* C$_{9}$H$_{16}$O$_{4}$ (P$\bar{1}$, triclinic): r²SCAN+rVV10 n-type DOS effective mass 12 mₑ, 300 K effective density of conduction-band states N$_{C}$ 1e+21 cm^-3, energy separation to the next conduction band 0.05 eV, m$_{h}$* 33 mₑ, density of states effective mass of holes 13 mₑ, hole effective density of states (Nv) at 300 K 1.2e+21 cm^-3
* Sc$_{2}$HfZr (R3m, rhombohedral): DFT (r2SCAN) resistivity–mean free path product along the worst axis 68.2 ×10⁻¹⁶ Ω m²
* Au$_{2}$In$_{3}$Ga (P$\bar{4}$m2, tetragonal): DFT (r2SCAN) ⟨V$_{Bader}$⟩(Au) 26.1 Å³, ⟨V$_{Bader}$⟩(In) 21.5 Å³, ⟨V$_{Bader}$⟩(Ga) 18.8 Å³
* SrNb$_{2}$F$_{11}$ (Ibam, orthorhombic): DFT (r2SCAN) DOS(E$_{F}$) 0.087 per eV per atom
* Y$_{2}$Ir$_{2}$Zn$_{3}$ (C2/m, monoclinic), 193Ir Mössbauer parameters: DFT (r2SCAN) δ(Ir) relative to metallic Ir 1.08 mm/s
* AuAsTe (Ima2, orthorhombic): r²SCAN+rVV10 ⟨V$_{Bader}$⟩(Au) 22.7 Å³, ⟨V$_{Bader}$⟩(As) 23.4 Å³, ⟨V$_{Bader}$⟩(Te) 30.7 Å³
* Mg$_{6}$Pd$_{7}$Al$_{16}$ (Fm$\bar{3}$m, cubic): DFT (r2SCAN) Pd 4d electron count per atom (filled states) 9.3, palladium 4d band centre (filled states only, Fermi level at zero) -4.75 eV, Al 3p electron count per atom (filled states) 2.5, aluminum 3p band centre (filled states only, Fermi level at zero) -4.19 eV
* Sr$_{2}$NiAu (Amm2, orthorhombic): DFT (r2SCAN) bulk modulus 38 GPa
* Cd4Be3Si3O12Te (P-43n): hybrid DFT (HSE06) theoretical E$_{gap}$ 4.25 eV
* SrNbTeO$_{6}$ (P$\bar{3}$1c, trigonal): DFT (r2SCAN) enthalpy of formation -2.27 eV per atom
* SrAu$_{5}$Al (I$\bar{4}$m2, tetragonal): DFT (r2SCAN) Sr 4d contribution to N(E$_{F}$) in states per eV per Sr atom 0.51, Au 5d contribution to N(E$_{F}$) in states per eV per Au atom 0.072, Al 3p contribution to N(E$_{F}$) in states per eV per Al atom 0.40
* Cs3KIn2Cl6 (C2/m): r²SCAN+rVV10 cell volume per atom 35.9 Å3/atom
* Mg$_{6}$PtAg$_{3}$ (P2$_{1}$/m, monoclinic): DFT (r2SCAN) plasma energy 6.10 eV, √⟨v_F²⟩ 9.51 ×10⁵ m/s, ρλ 13.3 ×10⁻¹⁶ Ω m², lowest plasma frequency ω$_{p}$ 5.55 eV, maximum Drude plasma frequency 6.66 eV, resistivity × MFP along the best axis 11.3 ×10⁻¹⁶ Ω m²
* GdAuZn2 (Cmcm): DFT (r2SCAN) density of states at the Fermi level with spin-orbit coupling 0.57 per eV per atom
* ScInCl6 (C2): r²SCAN+rVV10 energy above the ground-state hull 12 meV/atom, atomization energy per atom 3.82 eV per atom, ρ$_{calc}$ 2.96 g cm⁻³
* InGa$_{4}$Te$_{7}$ (Pmn2$_{1}$, orthorhombic): r²SCAN+rVV10 ⟨V$_{Bader}$⟩(In) 33.4 Å³, ⟨V$_{Bader}$⟩(Ga) 17.7 Å³, ⟨V$_{Bader}$⟩(Te) 41.8 Å³